Calculated properties

lithium metaphosphate (LiPO3) (space group Ama2, orthorhombic) by r²SCAN+rVV10 (remark: without LO-TO splitting) => highest Γ-point phonon frequency 1267 cm-1
VO(OH)2 (space group Ima2) by r²SCAN+D4 => enthalpy of formation -1.86 eV/atom
Zn3In2O6 (space group R3m) by r²SCAN => magnetic moment 0.00 Bohr magnetons per atom
C2A (Ca2Al2O5) (space group Ima2, orthorhombic) by r²SCAN => calculated VBM–CBM gap 4.34 eV